Calculated properties

* beta-PdBi2: RPBE + Boltzmann transport with electron-phonon scattering (remark: the same calculation in r2SCAN missed its lab check; without dispersion, so weakly bound layers or chains may lie too far apart; the lattice has imaginary phonons at 295 K in one or more functionals) phonon-limited resistivity at 295 K (along a) 29.8 μΩ cm, phonon-limited resistivity at 295 K (along c) 37.0 μΩ cm, phonon-limited resistivity at 295 K (from the conductivity's mean over directions) 31.9 μΩ cm, electron mean free path at 295 K, as ρλ over the phonon-limited resistivity 3.97 nm
* CsCl-type LuPd: PBEsol + Boltzmann transport with electron-phonon scattering (remark: the same calculation in r2SCAN missed its lab check; the phonons aren't converged) phonon-limited resistivity at 295 K 7.92 μΩ cm, electron mean free path at 295 K, as ρλ over the phonon-limited resistivity 10.5 nm
* Pt2CdZn (space group P4/mmm): r2SCAN + Boltzmann transport with electron-phonon scattering (remark: this method missed its lab check) phonon-limited resistivity at 295 K (along a) 3.85 μΩ cm, phonon-limited resistivity at 295 K (along c) 2.70 μΩ cm, phonon-limited resistivity at 295 K (from the conductivity's mean over directions) 3.37 μΩ cm, electron mean free path at 295 K, as ρλ over the phonon-limited resistivity 34.2 nm
* PtCu3 (space group Pm-3m): RPBE + Boltzmann transport with electron-phonon scattering (remark: the same calculation in r2SCAN missed its lab check) phonon-limited resistivity at 295 K 3.57 μΩ cm, electron mean free path at 295 K, as ρλ over the phonon-limited resistivity 25.7 nm
* A15 Mo3Si (space group Pm-3n): PBEsol + Boltzmann transport (remark: the same calculation in r2SCAN missed its lab check) phonon-limited resistivity at 295 K 12.5 μΩ cm, phonon-limited resistivity at 373 K 16.4 μΩ cm, phonon-limited resistivity at 673 K 31.1 μΩ cm
* Pb (space group Fm-3m): RPBE + Boltzmann transport with electron-phonon scattering phonon-limited resistivity at 295 K 15.8 μΩ cm, electron mean free path at 295 K, as ρλ over the phonon-limited resistivity 5.54 nm
* cubic NbC: RPBE + Boltzmann transport with electron-phonon scattering (remark: the same calculation in r2SCAN missed its lab check) phonon-limited resistivity at 295 K 22.4 μΩ cm, electron mean free path at 295 K, as ρλ over the phonon-limited resistivity 3.23 nm
* L1₁-ordered PtCu: r2SCAN + Boltzmann transport with electron-phonon scattering (remark: this method missed its lab check) phonon-limited resistivity at 295 K (along a) 2.89 μΩ cm, phonon-limited resistivity at 295 K (along c) 4.68 μΩ cm, phonon-limited resistivity at 295 K (from the conductivity's mean over directions) 3.31 μΩ cm, electron mean free path at 295 K, as ρλ over the phonon-limited resistivity 26.3 nm
* L12 ScPd3 (space group Pm-3m): r2SCAN + Boltzmann transport with electron-phonon scattering (remark: this method missed its lab check) phonon-limited resistivity at 295 K 11.1 μΩ cm, electron mean free path at 295 K, as ρλ over the phonon-limited resistivity 10.8 nm
* CsCl-type RhBe: PBEsol + Boltzmann transport (remark: the same calculation in r2SCAN missed its lab check) phonon-limited resistivity at 295 K 5.94 μΩ cm, phonon-limited resistivity at 373 K 7.72 μΩ cm, phonon-limited resistivity at 673 K 13.8 μΩ cm
* PtIn2 (space group Fm-3m): PBEsol + Boltzmann transport with electron-phonon scattering (remark: the same calculation in r2SCAN missed its lab check) phonon-limited resistivity at 295 K 5.57 μΩ cm, electron mean free path at 295 K, as ρλ over the phonon-limited resistivity 16.9 nm